{"compound": "VTiWSi6", "space_group": "P2, #3", "method": "DFT-r2SCAN", "volume [Å³ per atom]": 13.3}
{"compound": "YNiAs", "space_group": "P-6m2, #187", "method": "DFT-HSE06", "volume [Å³ per atom]": 18.1}
{"compound": "Ga3NP2", "space_group": "Imm2, #44", "method": "AM05", "volume [Å³ per atom]": 16.8}
{"compound": "Hf4AuSiC2", "space_group": "P-6m2, #187", "method": "PET-MAD-S 1.6 (machine-learned potential)", "volume [Å³ per atom]": 15.9}